Simulation summary

The (100) face of Sb2SiTi5 (No. 140) was studied in RPBE, where its RPBE E_ads(H2O, molecular) equals -0.71 eV.
CoHPrSb (No. 129) was studied in r²SCAN (remark: 4f moments left out), where its highest magnetic moment on any atom equals 1.26 Bohr magnetons, its J_s equals 0.00 T, its magnitude of the spin polarization at the Fermi level equals 0.00 % and its ferromagnetic stabilization energy relative to the lowest competing magnetic order equals -5 meV per magnetic atom.
CLa2Se (No. 166) was studied in HSE06, where its formation energy equals -1.2 eV per atom.
BCo4La (No. 191) was studied in r²SCAN, where its mass per unit volume equals 8.20 g/cm3, its decomposition energy ΔE_d (compound minus competing phases) equals 96 meV/atom, its E_coh per atom equals 4.94 eV per atom and its DOS(E_F) equals 0.56 per eV per atom.
Within r²SCAN, the (010) face of Ca3Ga3Zn2 (No. 63) is found to have a r2SCAN-calculated energy of nondissociative adsorption of N2 of -0.21 eV.
Within r²SCAN, the (01-11) face of Ir2Pd (No. 164) is found to have an electron work function of 5.4 eV.
Within r²SCAN, the (110) face of NiRh2 (No. 71) is found to have an electron work function of 5.0 eV.
Within r²SCAN, B4FeY (No. 55) is found to have a modulus of elasticity in shear of 190 GPa and a Young's modulus E of 429 GPa.
Within HSE06, Ca2In2O5 (Pnma) is found to have a min[E_CB2(k) − E_CB1(k)] for k near the CBM (HSE06, up to 5 eV) of 0.72 eV.
Na2Pd3Tl (No. 166) was studied in r²SCAN, where its atomic volume equals 20 Å³ per atom.
AlCaO4Sm (No. 107) was studied in r2SCAN+rVV10, where its atomic volume equals 11 Å³ per atom.
Mo16Ni31Ru (No. 42) was studied in r²SCAN, where its modulus of elasticity in shear equals 102 GPa and its Young's modulus E equals 271 GPa.
Ba3Cd9In2 (No. 71) was studied in r²SCAN, where its magnetization M equals 0.0 Bohr magnetons per atom.
Within RPBE, NbW5 (No. 65) (slab: large) (remark: +2.30 eV on another face) is found to have a RPBE adsorption energy difference E_ads(C) − E_ads(O) of 2.74 eV.
NaFe(TeO3)2 (Pbca) was studied in r2SCAN+U, where its modulus of elasticity in shear equals 33 GPa and its Young's modulus E equals 81 GPa.
NbO3Rb (No. 12) was studied in r²SCAN, where its magnetization M equals 0.0 Bohr magnetons per atom.